First-principles data

We ran MACE-MPA-0 (machine-learned potential) on orthorhombic B4 V1 W1 [Pmmm, orthorhombic] and found that its mixing enthalpy with respect to P6/mmm VB₂ and P6/mmm WB₂ is -24.86 meV atom⁻¹.
We ran RPA@r2SCAN on hexagonal B8 V1 W3 [P6/mmm, hexagonal] and found that its mixing enthalpy with respect to P6/mmm VB₂ and P6/mmm WB₂ is 5.711 meV atom⁻¹.